DFT results

Task: estimate the transition-state theory on r2SCAN+rVV10 result for the reaction [C2H5O]* + Ru(tmm)(CO)3 → [C2H5O]Ru(tmm)(CO)2* + CO (Ru(tmm)(CO)3 = tricarbonyl(trimethylenemethane)ruthenium) at a full inhibitor layer of ethanol (bound by EtOH → C2H5O* + ½ H2; 6.7 per nm²), less one molecule per cell, on bare W(110) (1.48 nm² cell, gas at 10 Pa) (remark: not checked against measurements; from a constrained structure, not a true saddle; the reference layer relaxed to a lower form; with estimated vibrations).
Answer: log10 of the first-order pre-exponential factor for reaction of the adsorbed species in s⁻¹ at 250 °C 10.3 and log10[k(250 °C)/s⁻¹] for the adsorbed precursor state reacting -28.2

Task: estimate the transition-state theory on optB88-vdW//r2SCAN+rVV10 result for the reaction Ru(tmm)(CO)3 → Ru(tmm)(CO)2* + CO* (Ru(tmm)(CO)3 = tricarbonyl(trimethylenemethane)ruthenium) at a full inhibitor layer of diethyl sulfide (bound by Et2S → C4H9S* + ½ H2; 2.7 per nm²), less one molecule per cell, on bare Cu(111) (1.48 nm² cell, gas at 10 Pa) (remark: not checked against measurements; the inhibitors move aside, over an unknown barrier; with estimated vibrations).
Answer: activation energy of the reaction from the adsorbed state, from the local Arrhenius slope at 250 °C 0.47 eV, log10[k(250 °C)/s⁻¹] for the adsorbed precursor state reacting 8.5, base-10 logarithm of the reverse rate coefficient in s⁻¹ at 250 °C 5.3 and base-10 logarithm of the per-site forward rate in s⁻¹ at 250 °C, assuming no reverse reaction -2.0

Task: estimate the PBE0-D3(BJ)/SMD//B3LYP-D4 result for the aqueous cleavage of the Si-O bond of Si(CH3)3-OSi(OH)3 (a cluster model of a silylated oxide or low-k film) by OH⁻ with N(CH3)4⁺ (3 further explicit waters, etchant at 1 mol/L, its parts already together, associative path) (remark: this method missed its lab check).
Answer: reactant-complex free energy at 25 °C, referenced to the free reactants -20.2 kJ mol⁻¹, Gibbs free energy change at 25 °C from the separated reactants to transition state 1 (Si-O bond-forming step) 71.8 kJ mol⁻¹, Gibbs free energy change for forming the intermediate adduct from the separated reactants at 25 °C 59.2 kJ mol⁻¹, G(TS2) − G(separated reactants) for the Si–O bond-breaking step at 25 °C 60.3 kJ mol⁻¹ and Gibbs free energy change from the separated reactants to the product complex at 25 °C -9.4 kJ mol⁻¹

Task: estimate the PBEsol ΔSCF on r2SCAN+rVV10 geometries result for a surface Zn atom (bonded to 3 O, and to F of the adsorbate; 1.6 Å below the adsorbate-free surface's top heavy atom) beside intact adsorbed BF3 on clean a-InGaZnO₄ slab (surface concentration Γ = 0.86 nm⁻²) (remark: its lab check passed, but had no case like this; one small patch, and a learned potential made the glass; its calibration, in a metal, may not carry over).
Answer: Zn 2p3/2 XPS binding energy referred to the vacuum level of the surface before adsorption and calibrated to a single measured peak 1027.50 eV

Q: What does optB86b-vdW on r2SCAN geometries give for Si on a lattice site (SiMo) in molybdenum (Im3̄m) (remark: not checked against measurements)?
A: The E_sol(Si) vs. bulk Si is -0.57 eV.

Q: What does HSE06 on r2SCAN+rVV10 geometries give for a freestanding anatase (I41/amd) TiO₂ (100) slab with 3 cation layers (zero adsorbate coverage) (remark: not checked against measurements; it may have no barrier to the lower form; only metastable; the k-mesh can miss a band edge)?
A: The electron affinity measured from the bulk E_C to the mean of the two surface vacuum levels is 4.08 eV.

Q: What does r2SCAN+rVV10 give for a (112̄0) slab in vacuum with 3 cation layers cleaved from bulk wurtzite GaN (space group P6_3mc) (zero adsorbate coverage) (remark: not checked against measurements)?
A: The γ_surf (mean of both faces) is 2.26 J m⁻², the energy relative to bulk wurtzite (P63mc) is 1345.8 meV per cation and the magnitude of the vacuum-level step across the film is 0.00 eV.

Q: What does harmonic transition-state theory on optB88-vdW//rev-vdW-DF2 give for the reaction Ru(C6H6)(chd)* → Ru(cyclo[CH2CHCHCHCHCH])(C6H6)* + H* on Ru(0001) precovered with 1.3 chd per nm² (1.59 nm² cell, chd: 1,3-cyclohexadiene) (remark: the same calculation in rev-vdW-DF2 missed its lab check on clean surfaces' barriers; the search may have missed a lower arrangement of the layer; any barrier to entering the layer is left out; may be too fast, as any rise to the separated fragments isn't counted)?
A: The log10 of the unblocked reaction probability per gas-surface encounter at 300 °C (no blocking by the layer) is -0.5.

Task: estimate the harmonic transition-state theory on optB88-vdW//rev-vdW-DF2 result for the reaction CH3C(O)CHCCH2* → CH3C(O)CHCCH* + H* on Al/Ir-terminated IrAl(110) (remark: the same calculation in rev-vdW-DF2 missed its lab check on barriers).
Answer: log10 of the forward rate coefficient in s⁻¹ at 200 °C 7.6, log10 of the forward rate coefficient in s⁻¹ at 300 °C 8.5, log10 of the forward rate coefficient in s⁻¹ at 400 °C 9.2, lg(k_rev/s⁻¹) at 300 °C, site-normalised, unit coverages 3.4 and log10 of the reactive sticking coefficient at 300 °C 0.0

Task: estimate the r2SCAN on r2SCAN+rVV10 geometries result for an O atom (in CO; bonded to C) of reacted CO (inserted into a surface Si-Si bond) on Si(100)-(2×1) with two H atoms per dimer, one at each end (surface concentration Γ = 0.85 nm⁻²) (remark: other products may be lower; less sure, as electrons probably drifted into a level that the hole pulls down).
Answer: Bader charge of O with the core hole (hole charge included) -0.68 e and screening electrons gained by the adsorbate with the core hole (Bader count, which overstates charge transfer) 0.74

Task: estimate the r2SCAN result for La–Gd co-doped polar o-phase HfO₂ (Pca2_1) with La on 6.25% and Gd on 6.25% of cation sites, compensated by vacancies on 3.12% of O sites (σ = 0, Hf₂₈La₂Gd₂O₆₂ SQS (one configuration), homogeneous P reversal through P4_2/nmc) (remark: the same calculation in r2SCAN+rVV10 missed its lab check; includes an atom's hop to another site; real films switch at far lower fields).
Answer: intrinsic switching field from the maximum slope of the energy path, forward 10.0 MV/cm and intrinsic E_c from the steepest slope of the path (backward) 9.7 MV/cm

Q: What does LAK ΔSCF on r2SCAN geometries give for an O atom (neighbours Ga at 1.87 Å (which has 4 O), In at 2.17 Å (5 O), In at 2.21 Å (6 O); 2.96 Å from the defect) at an O vacancy (charge 0; the missing O was bonded to 1 In, 1 Ga and 2 Zn; nearest metals Ga at 1.7 Å, Zn at 1.8 Å, Zn at 1.9 Å, In at 2.6 Å and Ga at 3.3 Å) in In-Ga-Zn oxide (amorphous, 3:1:2 metal atomic ratio) (remark: not checked against measurements; a learned potential made the glass)?
A: The oxygen 1s core-level binding energy minus its mean value in the film without defects is 0.25 eV.